First-principles data

Calculations on a neutral Ag-on-In antisite in Pd2AgCuIn (R3m) (35-atom cell, from the pure elements) with r²SCAN yield a formation energy E_f of -0.27 eV. Calculations on a neutral N interstitial in NbCrN (P4/nmm) (24-atom cell, from the pure elements) with HSE06 (remark: doubtful: it includes the strain energy of another functional's geometry) yield a formation energy E_f of 0.15 eV. Calculations on a neutral Ge vacancy (VGe) (site 6 of 8) in Sn7SiGe8 (P1) (32-atom cell, from the pure elements) with PET-OMAD-S (machine-learned potential) yield a formation energy E_f of 1.93 eV. Calculations on a neutral Ti vacancy (VTi) in Ti2NbAl3 (Cmmm) (36-atom cell, from the pure elements) with HSE06 (remark: doubtful: it includes the strain energy of another functional's geometry) yield a formation energy E_f of 2.49 eV. With MACE-MPA-0 (machine-learned potential), we obtain for a neutral Hf interstitial (Hf_i) in Hf2CSi (P6_3/mmc) (32-atom cell, from the pure elements) (remark: doubtful) a formation energy E_f of 1.29 eV. Calculations on a neutral Hf vacancy (VHf) (site 4 of 5) in Hf5ZrN4O6 (Cm) (32-atom cell, from the pure elements) with AM05 (remark: doubtful: it includes the strain energy of another functional's geometry) yield a formation energy E_f of 13.63 eV. With LDA, we obtain for a neutral Ar interstitial in Sr2IrCoSi2 (P-4m2) (24-atom cell, from the pure elements) (remark: doubtful: it includes the strain energy of another functional's geometry) a formation energy E_f of 1.13 eV. Calculations on a neutral In vacancy (VIn) (site 1 of 3) in In5Sn2 (C2/m) (28-atom cell, In-rich) with HSE06 (remark: doubtful: it includes the strain energy of another functional's geometry) yield a formation energy E_f of 0.25 eV.